Computed values

Formula  Symmetry  Case  Theory  Remark  Result
Ge₂PtSe₂Te₂  C2/m  -  r2SCAN+D3(BJ)  -  average volume per atom 25.3 Å3/atom
Zr₆GeSb₂(101̄0) surface  P6̄2m  slab thickness = 13.0 Å  BEEF-vdW  -  work function φ 3.91 eV
Y2ZnO4  C2/m  Hg substituting for Zn, 1 in 4  HSE06  -  calculated largest spacing between adjacent energy levels near the Fermi level 4.309 eV; calculated energy gap between occupied and unoccupied states 4.309 eV
Na₂NiCrF₇  Imma  neutral F vacancy (V_F) (next to 1 Cr), 44-atom supercell, referenced to the pure elements  r2SCAN  not the ground state  E_f 5.37 eV
ScGaN₂(010) surface  C2/m  slab thickness = 4.6 Å  PET-OMAD-S (machine-learned potential)  doubtful: the cell's symmetry or starting geometry may have kept it from a lower structure  γ_surf 2.57 J/m2
Zr₂TiS₆  C2/m  two-dimensional structure, 1 ML  HISS  -  ionization energy 7.25 eV
WCo₃Al₂(110) surface  P4/mmm  slab thickness = 5.8 Å  r2SCAN  -  work function φ 4.79 eV
Mg₄ZrTi₃O₁₂  P1̄  -  MACE-MPA-0 (machine-learned potential)  -  average volume per atom 10.6 Å3/atom
Sc2RuZn4  P4/nmm  Ga substituting for Zn, 1 in 16  r2SCAN  -  DOS near E_F (about ±0.4 eV) 0.293 states/eV per atom
K₂PtSb₂  Cmcm  -  PET-MAD-S 1.6 (machine-learned potential)  -  average volume per atom 32.8 Å3/atom
Si5CGe4  Cm  (010) surface, 7.5 Å film  HSE06  doubtful  electron affinity (EA) 4.32 eV
Nb₂PtSi₂  C2/m  Au atom occupying a Pt lattice site (Au_Pt), site fraction 1/6  r2SCAN  -  energy of substitution 1.77 eV
Co₆BSi₂  P6̄2m  -  PBEsol+SOC  -  magnetization M 0.47 μB/atom
Sc₆TaO₁₂(101̄1) surface  R3̄  slab thickness = 11.8 Å  HSE06  -  work function φ 7.19 eV
Cs₂HOCl(010) surface  P2₁/m  slab thickness = 9.3 Å  HISS  -  ionization energy 6.34 eV
HfZrSSe₃  P3̄m1  neutral S self-interstitial (Sᵢ), 48-atom supercell, referenced to the pure elements  r2SCAN+D3(BJ)  -  E_f 1.01 eV